DFT-HSE06 predicts that MAX-phase Zr2InN (r2SCAN-optimized geometry) has a ⟨v_F⟩ of 6.02 ×10⁵ m/s.
DFT-r2SCAN predicts that YRh2B2C (space group No. 139) (r2SCAN-optimized geometry) has a ⟨v_F⟩ of 6.04 ×10⁵ m/s.